Calculated properties

* YB2 (yttrium diboride) (P6/mmm), at the lattice parameters of ScB2: PBEsol Debye temperature derived from elastic moduli 910.6 K
* AgInCuSn (Pm), (001) biaxial strain, ε = -1.2%: PBEsol DOS within ~0.2 eV of EF 0.340 states/eV per atom, E_strained − E_unstrained 1.977 meV per atom
* TiGeSiO6 (P2), -2% biaxial strain in the (001) plane: MACE-MPA-0 (machine-learned potential) E_strained − E_unstrained 5.427 meV per atom, average in-plane stress (tensile positive) -2.568 GPa
* BaSrZrSnO6 (Pmmm): PBE (remark: doubtful: it includes the strain energy of another functional's geometry) enthalpy of formation -2.65 eV per atom
* Zn2SSe (R3m): PBEsol volume 20.8 Å³ per atom
* ScP (F-43m): LDA (remark: without LO-TO splitting) highest-frequency Γ mode without LO–TO splitting 333 cm^-1
* SnSi3C2Ge2 (Cm), (001) biaxial strain, ε = -0.5%: GFN1-xTB (tight binding) DOS within ~0.2 eV of EF 0.041 states/eV per atom, E_strained − E_unstrained 0.509 meV per atom, average in-plane stress (tensile positive) -0.892 GPa
* InAl3O6 (R3): PBEsol calculated band gap 3.68 eV